Simulation summary

* Sr2ScPuO6 (P21/c): r²SCAN valence-band hole effective mass at an angle of 3° to c 5.1 m₀, valence-band hole effective mass at an angle of 3° to the reciprocal axis a* 12 m₀, hole eff. mass (b direction) 14 m₀
* Ba$_2$Zn$_6$Ge$_3$ (#189): r²SCAN volume 21 Å3/atom